Crystal	Space group	Functional	Result
cubic La<sub>7</sub>In	Fm-3m	DFT-r2SCAN	ΔH<sub>f</sub> -0.15 eV atom⁻¹
hexagonal Hf<sub>3</sub>Sn	P6<sub>3</sub>/mmc	DFT-r2SCAN	density of states N(E) averaged over approximately E<sub>F</sub> ± 0.2 eV 0.706 states/eV per atom